Q: What does r²SCAN give for Ga2Fe5Si (I4/mmm)?
A: The shear modulus μ is 72 GPa and the Young's modulus (Y) is 188 GPa.

Q: What does r²SCAN give for Sc2TiO5 (Cmc21)?
A: The shear modulus μ is 71 GPa and the Young's modulus (Y) is 188 GPa.

Task: estimate the r²SCAN result for TlLiRb2F6 (Fm-3m).
Answer: shear modulus μ 21 GPa and Young's modulus (Y) 55 GPa

Task: estimate the r²SCAN result for Co17Zr2 (R-3m).
Answer: shear modulus μ 81 GPa and Young's modulus (Y) 212 GPa

Task: estimate the r2SCAN+rVV10 result for Sr5Bi2O2 (P4/mmm).
Answer: shear modulus μ 28 GPa and Young's modulus (Y) 70 GPa

Q: What does r²SCAN give for GaAlP2 (P-4m2)?
A: The shear modulus μ is 54 GPa and the Young's modulus (Y) is 136 GPa.

Q: What does r2SCAN+rVV10 give for Sn4RuMg (I4/mcm)?
A: The shear modulus μ is 59.1 GPa and the Young's modulus (Y) is 145 GPa.

Q: What does r²SCAN give for PaCs2F7 (C2/c)?
A: The shear modulus μ is 14 GPa and the Young's modulus (Y) is 36 GPa.

Q: What does r²SCAN give for CuCd2GaTe4 (I-4)?
A: The shear modulus μ is 20 GPa and the Young's modulus (Y) is 51 GPa.

Q: What does r2SCAN+rVV10 give for SrLi4As2 (R-3m)?
A: The shear modulus μ is 36 GPa and the Young's modulus (Y) is 83 GPa.

Task: estimate the r²SCAN result for Sr3ZnNb2O9 (strontium zinc niobate) (P-3m1).
Answer: shear modulus μ 67 GPa and Young's modulus (Y) 175 GPa

Q: What does r²SCAN give for Zr2Ge (I4/mcm)?
A: The shear modulus μ is 89 GPa and the Young's modulus (Y) is 217 GPa.

Task: estimate the r2SCAN+U+rVV10 result for CrReOF5·4H2O (P21).
Answer: shear modulus μ 28 GPa and Young's modulus (Y) 69 GPa

Q: What does r²SCAN give for Mo4Lu2O15 (P21/c)?
A: The shear modulus μ is 32 GPa and the Young's modulus (Y) is 79 GPa.

Task: estimate the r²SCAN result for BeZnO2 (Pna21).
Answer: shear modulus μ 88 GPa and Young's modulus (Y) 228 GPa

When ZnTe (F-43m) is measured, the shear modulus is 23.5 GPa and the Young's modulus is 61.3 GPa (bulk sample, nanoindentation).
Task: estimate the r2SCAN+rVV10 result for ZnTe (F-43m).
Answer: shear modulus μ 25 GPa and Young's modulus (Y) 65 GPa